Computed values

At the DFT (LDA) level, HfTiVSi2Ge (Pmmn, no. 59) (remark: doubtful: it includes the strain energy of another functional's geometry) shows an energy of mixing from Ti2VSi2Ge and Hf2VSi2Ge in the Cmmm structure of 9.431 meV/atom.